Computed values

ZnO(10-10) (wurtzite, P6_3mc, bare surface), reaction Zn* + TaCl5(g) → [1 Ta in Zn's place, with 3 Cl adsorbed]* + ZnCl2(g) at a top Zn atom (originally bonded to 3 O), 1.34 nm^2 surface supercell / RPBE//r²SCAN+rVV10 (remark: not checked against measurements) / reaction energy of the conversion: -3.32 eV
SiH2Cl2 adsorbed on fluorinated bixbyite In2O3(111), with 3.4 bridging F per nm², coverage 0.56 per nm², intact / r²SCAN+rVV10 (remark: partly dissociated, with a bond stretched by over 18%; at best metastable, as a reacted form is lower in r2SCAN+rVV10; a bond of the surface opens) / net Bader charge on the adsorbate: 0.21 e / vacuum level shift on adsorption: -0.07 eV
bare (10-10) face of GaN, surface N atom (bonded to 3 Ga, and to Si of the adsorbate; 0.2 Å above the adsorbate-free surface's top heavy atom) beside reacted SiMe3(NMe2) (split into C4H12NSi (on Ga and N) and CH3 (on Ga)), adsorption density 1.01 nm⁻² / r²SCAN+rVV10 (remark: other products may be lower) / shortest bond length N-Ga: 1.99 Å / longest bond length N-Ga: 2.06 Å / bond length N-Si (to the adsorbate): 1.75 Å
O-terminated TiN(111) with 1 ML O on the sites of the next N layer and H on 1/3 of the O atoms, tricarbonyl(cycloheptatriene)molybdenum adsorbed, simulation cell cross-section 0.93 nm² / transition-state theory on optB88-vdW//r²SCAN+rVV10 (remark: not checked against measurements) / Arrhenius activation energy of molecular desorption (250 °C): 0.95 eV / log10 of the rate constant of molecular desorption in s⁻¹ (150 °C): 7.0 / log10 of the rate constant of molecular desorption in s⁻¹ (250 °C): 9.1 / log10 of the rate constant of molecular desorption in s⁻¹ (350 °C): 10.6 / log10 of the rate constant of molecular desorption in s⁻¹ (450 °C): 11.6
amorphous HfO2 with 6.7 OH/nm², reaction C4H10O3P* + H2O → BuPO3H2 + OH* at a full inhibitor layer of butylphosphonic acid (bound by BuPO3H2 + OH* → PC4H10O3* + H2O; 3.3 per nm²), simulation cell cross-section 1.19 nm² / HSE06-D3(BJ)//r²SCAN+rVV10 (remark: r2SCAN+rVV10 missed its lab check on layers' densities and losses; includes a rearrangement of the surface; one patch of a glass that a learned potential made; the saddle may be that of another motion) / activation barrier (from the adsorbed state): 0.97 eV
Si(ads) on Ru(0001) predosed with F to 11.8 atoms per nm², cell cross-section 1.02 nm^2 / rev-vdW-DF2 / net Bader charge on the adsorbate: 0.83 e / work function change on adsorption: -0.01 eV / highest harmonic wavenumber of the adsorbate: 278 cm-1
rutile TiO2 supercell (8 formula units) containing 1 oxygen vacancy and 2 Ga substituting for Ti, IrO2-clamped (110) epitaxial film, most stable arrangement identified, space group P1, ideal rutile axis convention with a ≤ b / r²SCAN+rVV10 (remark: not checked against measurements; for one orientation of the dopants; undoped rutile TiO2 comes out much too soft; includes local shifts around the defects) / mean polar displacement of Ti along a: 0.105 Å / mean polar displacement of Ti along b: 0.047 Å / mean polar displacement of Ti along c: 0.086 Å
hydroxylated m-ZrO2(-111) surface (4.5 bridging OH/nm²), butanethiol adsorbed, simulation cell cross-section 1.33 nm² / r²SCAN+rVV10 (remark: not checked against measurements; includes a rearrangement of the surface) / molecular adsorption energy (negative if bound): -1.14 eV
InGaZnO4 with an amorphous structure, Ga atom (bonded to 4 O; to 5 O without the defect; 2.09 Å from the defect) at an O vacancy holding one H (charge +1; as H on metal; the missing O was bonded to 1 In, 1 Ga and 2 Zn; nearest metals Zn at 2.1 Å, Ga at 2.1 Å, In at 2.1 Å, Zn at 2.3 Å and Zn at 3.3 Å) / HSE06 on r²SCAN geometries (remark: such values missed their lab check; a learned potential made the glass) / quadrupole coupling C_Q of ⁷¹Ga: -23.8 MHz
α-quartz silicon(IV) oxide, Na at an interstitial site (Na_{i}), charge 0, spin 1/2, about C1 symmetry, nucleus: Si with 4 O at 1.69 to 1.76 Å, with the most spin / hybrid DFT (HSE06) (remark: this charge is never the stable one; the isotropic part lacks core polarization) / principal ²⁹Si hyperfine value (smallest in size): -1102 MHz / principal ²⁹Si hyperfine value (middle in size): -1112 MHz / principal ²⁹Si hyperfine value (largest in size): -1235 MHz
gaseous NiHF⁺, doublet, rearranged, cation of: fluorohydridonickel / ωB97X-D3(BJ) / Hirshfeld charge on the Ni atom: 0.75 e / Hirshfeld charge on the H atom: 0.30 e / Hirshfeld charge on the F atom: -0.05 e / Hirshfeld spin population on the Ni atom: 0.99 / Hirshfeld spin population on the H atom: 0.00 / Hirshfeld spin population on the F atom: 0.01
reaction 3 Ir(CH2CHCH2)3(g) + 5/2 Si2H6(g) → Ir3Si5(s) + 9 CH3CHCH2(g) + 3 H2(g) / ωB97M-V with measured sublimation enthalpies and rev-vdW-DF2's formation energy of the solid (remark: this method missed its lab check) / reaction enthalpy at 298 K: -12.29 eV